DFT results

rhombohedral Ge2ZrTiO6 (R3m) by PBE -> effective mass of electrons 1.49 mₑ
tetragonal Ba2ZrHfO6 (P4/mmm), relaxed from P4mm by PBE -> volume 15.0 Å³ per atom
cubic RhCo3 (Pm-3m) by PBEsol (remark: doubtful: it includes the strain energy of another functional's geometry) -> heat of formation 0.08 eV per atom
Fe4Co3Ni (P4/mmm) by PBE -> magnetic moment 2.11 μ_B/atom
MnCoNi2 (Pmmm) by PET-OMat-S (machine-learned potential) -> G_VRH 70.81 GPa, Young's modulus (Voigt–Reuss–Hill average) 184.5 GPa
Fe4SbAs (P4mm), -3.6% biaxial strain in the (110) plane by PBE -> magnetic moment 1.21 μ_B/atom
cubic CoCu (Pm-3m) by vdW-DF-C09 (remark: doubtful: it includes the strain energy of another functional's geometry) -> heat of formation 0.27 eV per atom
monoclinic Cr9Cu3O16 (C2) by PBE+U -> volume 10.9 Å³ per atom
NbW2MoS5Te3 (Pm), -3% biaxial strain in the (001) plane by r2SCAN+D3(BJ) -> density of states N(E) averaged over approximately EF ± 0.4 eV 0.349 states/eV per atom, strain-induced change in total energy 22.71 meV/atom, mean in-plane normal stress in the tension-positive convention -6.032 GPa
monoclinic SnSi5Ge6 (C2) by PBE -> volume 23.3 Å³ per atom
Sr2SnZrO6 (P4/mmm) by HSE06@PBE -> theoretical direct gap Eg,dir 5.553 eV
hexagonal RuNiGe (P63/mmc) by PBEsol -> density of states N(E) averaged over approximately EF ± 0.2 eV 0.828 states/eV per atom